DFT results

a L12 SnPt$_3$(111) slab (Pm-3m) was studied in r²SCAN+rVV10, where its surface energy γ equals 1.73 J/m^2.